At the r²SCAN ΔSCF on r²SCAN+rVV10 geometries level, a C atom (bonded to 2 H, O and C; one of 4 alike) of intact adsorbed Hf(OEt)4 on amorphous Al2O3 with 7.2 OH per nm² (coverage 0.45 per nm²) (remark: its lab check passed, but had no case like this; one small patch, and a learned potential made the glass; the surface is metastable, as it has a lower form; a bond of the surface opens) shows an EB(C 1s) (adsorbate-free surface E_vac = 0, calibrated to one experimental line) of 290.85 eV.
At the r²SCAN ΔSCF on r²SCAN+rVV10 geometries level, a C atom (in C2H4O; bonded to 3 H and C) of reacted MeCHO (turned into C3H7O (with CH3 from the slab, on Si)) on a-SiO2 carrying 2.1 trimethylsilyloxy groups and 2.1 OH per square nanometre (coverage 0.69 per nm²) (remark: its lab check passed, but had no case like this; one small patch, and a learned potential made the glass; the surface is metastable, as it has a lower form; other products may be lower) shows an EB(C 1s) (adsorbate-free surface E_vac = 0, calibrated to one experimental line) of 289.77 eV.
According to r²SCAN ΔSCF on r²SCAN+rVV10 geometries, a C atom (bonded to 3 H and C) of intact adsorbed acetic acid on (001) facet of monoclinic-phase HfO2, fluorinated to 7.6 bridging F per nm² (coverage 0.95 per nm²) (remark: its lab check passed, but had no case like this; one of several forms of this termination; the surface is metastable, as it has a lower form) has an EB(C 1s) (adsorbate-free surface E_vac = 0, calibrated to one experimental line) of 291.54 eV.
According to RPBE ΔSCF on r²SCAN+rVV10 geometries, a C atom (bonded to 3 H and N; one of 8 alike) of intact adsorbed Ge(NMe2)4 on clean Cu(111) (coverage 1.14 per nm²) (remark: its lab check passed, but had no case like this; the hole is probably overscreened in this small cell) has a C 1s BE (vs. EF, one-point calibration to experiment) of 285.79 eV.